Computed values

With HSE06 ΔSCF on r²SCAN+rVV10 geometries, we obtain for a surface Hf atom (bonded to 5 O; 0.8 Å below the surface's top heavy atom) of clean amorphous HfO₂ surface (remark: its lab check passed, but had no case like this; one small patch, and a learned potential made the glass; its calibration, in a metal, may not carry over; less sure for a transition metal in a compound) a Hf 4f7/2 core ionization energy (vacuum-level reference, calibrated using one measured peak) of 21.28 eV.